crystal; system; theory; remark; intensity-weighted centroid of the harmonic frequencies [cm-1]
α-cristobalite SiO2(101) with 4.9 single silanols per nm²; "band of the bend of OH bonded to Si (mixed with the Si-O stretch of OH bonded to Si; motion of the slab's own bonds; 4 modes per cell) at the reacting site after the step O-SiMe3* + SiCl4 → O-SiCl3* + SiMe3Cl (earlier: SiMe3(NMe2) binds at O-H and loses NMe2 as HNMe2), 1.6 nm² cell"; rev-vdW-DF2; "such values missed their lab check in r2SCAN+rVV10; the product may have lower forms"; 864
otherwise H-terminated Si(110); band of the bend of SiH bonded to three Si (6 modes per cell) beside the reacting site before the step SiHCl3(g) → SiCl3* + H* (at two bonded surface atoms (bare Si and bare Si)), cell area 1.3 nm²; rev-vdW-DF2; -; 601
hydroxyl-terminated α-Al2O3(0001) (15.3 μ-OH/nm²); "band of the O-H stretch of weakly hydrogen-bonded OH bonded to two Al (the lower in wavenumber of 2 such; 2 modes per cell) at the reacting site after the step Ru(chd)(CO)3 → Ru(chd)(CO)2* + CO (chd = 1,3-cyclohexadiene), cell area 1.4 nm²"; PBEsol; "such values missed their lab check in r2SCAN+rVV10; the product may have lower forms"; 3584